First-principles data

Task: estimate the r2SCAN+rVV10 result for La4SnBiN (Cmcm, no. 63).
Answer: worst-axis resistivity scaling figure of merit ρ_0 × λ 72.1 ×10⁻¹⁶ Ω m² and spin polarization P of the electric current 10 %

Q: What does r²SCAN give for Ti3SnCN (P-3m1)?
A: The real dielectric function ε_1(633 nm) is -1.7 and the ε″(633 nm) is 19.

Q: What does r2SCAN+rVV10 give for NaZn2GaSe4 (I-42m, no. 121)?
A: The V_zz at the Se nucleus is -23.0 ×10²¹ V/m² and the EFG asymmetry parameter η at the Se site is 0.39.

Task: estimate the r²SCAN result for Sc6MnAl2 (P-62m, no. 189).
Answer: worst-axis resistivity scaling figure of merit ρ_0 × λ 50.5 ×10⁻¹⁶ Ω m² and spin polarization P of the electric current -16 %

Task: estimate the r²SCAN result for Sc2Ni5AlB2 (P4/mbm, no. 127).
Answer: Im ε_inter at ħω = 3 eV 13 and Im ε_inter at ħω = 5 eV 9.8

Q: What does r²SCAN give for ScPdPt2 (P4/mmm)?
A: The magnitude of the Pd quadrupole coupling constant is 83.1 MHz and the max. NQR freq. (Pd) is 24.9 MHz.

Q: What does r2SCAN+rVV10 give for C3H7NO (P-1, no. 2)?
A: The shortest C–H distance is 1.09 Å, the shortest C–O distance is 1.23 Å and the shortest C–N distance is 1.34 Å.

Q: What does r2SCAN+rVV10 shifted to the HSE06 gap give for C16H19CrS2 (P-1, no. 2)?
A: The zero-frequency electronic refractive index is 1.88, the ε_∞ is 3.52, the real part of the complex refractive index at 589 nm is 1.94, the optical birefringence (λ → ∞) is 0.198, the birefringence value (Δn) at λ = 589 nm is 0.224 and the Abbe no. is 16.